{"formula": "KAl2(PO4)2F·4H2O", "sg": "Pba2", "xc": "HSE06+D3", "calculated VBM–CBM gap [eV]": 7.08}